Calculated properties

Q: What does RPBE give for intergranular diffusion of As along the Σ5 (310)[001] symmetrical tilt boundary in fcc Rh (remark: the same calculation in r2SCAN missed its lab check; may depend on the cell's width)?
A: The activation energy including any defect formation (along [001]) is 1.47 eV, the activation energy including any defect formation (along [1-30]) is 1.85 eV, the activation energy in the easiest direction minus the bulk's is -1.08 eV and the activation energy in the easiest direction minus the bulk's, plus the segregation energy is -2.04 eV.